- K2SiAs2 (space group Ibam): r²SCAN κph,a (300 K, r2SCAN BTE) 1.12 W/(m·K), lattice thermal cond. κ_latt ∥ b (T = 300 K, r2SCAN, Boltzmann eq.) 0.87 W/(m·K), κL along c at 300 K (r2SCAN-BTE) 2.80 W/(m·K), cutoff MFP giving half of the total lattice thermal conductivity at 300 K by the BTE with the r2SCAN meta-GGA 16.6 nm, isotope-pure κph at T = 300 K, averaged over directions (BTE, r2SCAN) 1.62 W/(m·K), relative weight of four-phonon processes in the scattering of heat-conducting phonons at 300 K (r2SCAN Boltzmann transport) 12.0 %
- thallium barium oxide Tl2BaO2 (space group R-3m): HSE06 calculated minimum direct energy gap 2.58 eV, calculated band gap with SOC 2.30 eV
- tetradymite-type Hf2PTe2: Ziman's formula (on r²SCAN's electron-phonon coupling, with PBEsol's spin-orbit correction) r2SCAN phonon-limited temperature coefficient of resistivity α at 300 K with any correction for spin-orbit coupling 0.355 % per K
- BaMn2O(PO4)2 (space group C2), temperature: 300: HSE06 (remark: without scattering by spins) highest principal lattice thermal conductivity at 300 K from the Peierls–Boltzmann equation with the HSE06 hybrid functional 4.25 W/(m·K), direction-averaged LTC in the isotopically pure limit at 300 K (phonon BTE at the HSE06 level) 2.74 W/(m·K), phonon thermal conductivity along a at 300 K from the BTE with HSE06 force constants 4.23 W/(m·K), BTE-calculated LTC along the b axis at 300 K using HSE06 2.68 W/(m·K), HSE06 lattice thermal conductivity κ_lat in the c direction at 300 K from the phonon Boltzmann equation 1.37 W/(m·K)
- GdBO3 (space group C2/c): HSE06 calculated E_gap 6.87 eV
- ordered Mg0.5Hg0.5Te (space group I-42d): derived from first-order quasi-harmonic phonons in HSE06 (with r²SCAN's k-mesh correction) relaxation strength for thermoelastic damping at 300 K from HSE06 4.09 parts per thousand
- Li3TbTe3 (space group R-3): r²SCAN optical dielectric constant 5.91, minimum optical phonon frequency at q = 0 54 1/cm, wavenumber of the highest vibrational mode at the Brillouin zone center with TO–LO splitting 338 1/cm, mean polar phonon frequency 120 1/cm
- HfAu intermetallic (space group P4/nmm): PBEsol volume per atom 18.8 Å3/atom
- Ga2SbS4 (space group P4/nnc): r²SCAN+rVV10 enthalpy of formation -0.66 eV/atom
- calcium aluminum sulfide CaAl2S4 (space group R-3m): r²SCAN+rVV10 ρ 2.38 g/cm³, decomposition energy ΔEd (compound minus competing phases) 120 meV per atom, cohesive energy of the solid 4.67 eV/atom
- RaIn2P2 (space group P63/mmc): G0W0@r²SCAN, with spin-orbit coupling where it matters, averaged at 300 K, over all directions G₀W₀ mean hole effective mass mh* 0.135 mₑ
- LiGe2N3 (space group Cmc21), temperature: 300: HSE06 highest principal lattice thermal conductivity at 300 K from the Peierls–Boltzmann equation with the HSE06 hybrid functional 56.73 W/(m·K), direction-averaged LTC in the isotopically pure limit at 300 K (phonon BTE at the HSE06 level) 53.75 W/(m·K), four-phonon scattering fraction for heat-carrying phonons at 300 K (BTE, HSE06) 2.5 %, phonon mean free path at 50% cumulative lattice thermal conductivity at 300 K (BTE, HSE06) 170.2 nm, phonon thermal conductivity along a at 300 K from the BTE with HSE06 force constants 37.63 W/(m·K), BTE-calculated LTC along the b axis at 300 K using HSE06 50.07 W/(m·K)